Simulation summary

| Compound | Symmetry | Method | Volume-normalized absorption cross section of a small nanosphere in water (400–700 nm) [μm²/μm³] | Volume-normalized absorption cross section of a small nanosphere in water (700–1350 nm) [μm²/μm³] |
|---|---|---|---|---|
| TbAsS | Pnma, No. 62 | DFT (r2SCAN) | 14 | 3.4 |
| InSr3N | Pm-3m, No. 221 | r2SCAN+rVV10 | 16 | 14 |
| Au2Pd5Cr | I4/mmm, No. 139 | DFT (r2SCAN) | 20 | 4.1 |
| Zn2AuPt | Pmm2, No. 25 | DFT (r2SCAN) | 22 | 3.0 |
| GaIn2MgSr | I-4m2, No. 119 | DFT (r2SCAN) | 13 | 4.9 |
| SnIn4Mg4 | I4/mmm, No. 139 | DFT (r2SCAN) | 4.6 | 1.7 |
| CaPt8P2 | C2/m | DFT (r2SCAN) | 17 | 4.7 |
| Ti2RuIr | P4/mmm | DFT (r2SCAN) | 7.3 | 5.4 |
| Ag3Pt5 | Amm2, No. 38 | DFT (r2SCAN) | 17 | 3.2 |
| CoHf3B7 | Cmcm, No. 63 | DFT (r2SCAN) | 14 | 5.9 |
| NbFe4Pd | F-43m | DFT (r2SCAN) | 13 | 3.5 |
| AlZnIr2Ca2 | Ibam, No. 72 | DFT (r2SCAN) | 17 | 4.8 |
| AuAs | P42/mmc | DFT (r2SCAN) | 21 | 4.3 |
| Th6RuSn2 | P-62m | DFT (r2SCAN) | 15 | 3.4 |
| Ca6Pd5 | Immm | DFT (r2SCAN) | 41 | 4.6 |
| Pd2Pt2P | Ccc2 | DFT (r2SCAN) | 18 | 4.7 |
| Y2SbS | R-3m, No. 166 | r2SCAN+rVV10 | 15 | 14 |
| InPt2Ti2 | P42/mnm, No. 136 | DFT (r2SCAN) | 13 | 3.7 |
| Al3IrBa | Pm-3m, No. 221 | DFT (r2SCAN) | 9.3 | 5.5 |
| CuPdSi | P4/nmm, No. 129 | DFT (r2SCAN) | 23 | 4.5 |
| GaCu2Pt5 | Pbam, No. 55 | DFT (r2SCAN) | 17 | 3.2 |
| Al8Pd3Sr3 | Immm, No. 71 | DFT (r2SCAN) | 17 | 4.9 |
| SnAgLu | P63mc, No. 186 | DFT (r2SCAN) | 12 | 2.8 |
| YIr2Ga2 | I4/mmm | DFT (r2SCAN) | 16 | 6.3 |
| RhMgYSi2 | C2/m, No. 12 | DFT (r2SCAN) | 14 | 5.8 |
| Ca5AgAu2 | I4/mcm | DFT (r2SCAN) | 59 | 4.7 |
| ScNi6Sn6 | P6/mmm | DFT (r2SCAN) | 13 | 5.4 |
| InNbFe2 | P4/mmm, No. 123 | DFT (r2SCAN) | 12 | 3.5 |
| IrRhCr4 | F-43m, No. 216 | DFT (r2SCAN) | 7.1 | 3.1 |
| L12 CrPd3 | Pm-3m | DFT (r2SCAN) | 19 | 3.4 |
| Ga3Pd2Mg3 | Cmcm, No. 63 | DFT (r2SCAN) | 20 | 2.6 |
| PtSrSb | I41md, No. 109 | r2SCAN+rVV10 | 21 | 11 |